Q: What does r2SCAN+U give for copper titanate (#2)?
A: The maximum local moment m_max is 0.66 μ_B and the saturation magnetization is 0.00 T.

Q: What does RPBE give for GeRu9Sb8Zn6 (#225)?
A: The H adsorption energy (RPBE) is -0.72 eV.

Q: What does r²SCAN give for Bi12O24RuTeY2 (#146)?
A: The V/N is 17.0 Å3/atom.

Q: What does r²SCAN give for C8Sc3V7 (#166)?
A: The E_form is -0.54 eV per atom.

Task: estimate the r²SCAN result for Li4NiO12Sn4 (#12).
Answer: density 5.26 g/cm^3, energy relative to competing phases 82 meV per atom and cohesive energy 4.55 eV per atom

Task: estimate the r2SCAN+rVV10, against HSE06's band edges result for a H_i center in c-boron phosphide.
Answer: donor transition level below the conduction band minimum 0.95 eV, depth of the deepest CTL from the closest band edge 0.95 eV and E_f(H_i⁺, E_F = E_VBM) 2.34 eV

Task: estimate the r²SCAN result for a (20-1)-oriented surface of GaGd2Hf3N3 (#12).
Answer: γ_surf 1.86 J/m^2

Q: What does r2SCAN+U give for a (11-2)-oriented surface of HfNiO6Y2 (#14)?
A: The γ_surf is 1.41 J/m^2.

Q: What does r²SCAN give for CoRh3 (P63/mmc)?
A: The magnetization M is 0.98 μB per atom.

Q: What does r²SCAN give for a (151)-oriented surface of NiSn6Y2 (#65) (nonmagnetic calculation)?
A: The E_vac − E_F is 4.15 eV.

Task: estimate the r2SCAN+rVV10 result for BeSe2Zn (#26).
Answer: K_0 74 GPa

Q: What does r2SCAN+U give for O14ScV5 (#85)?
A: The density is 3.17 g/cm^3.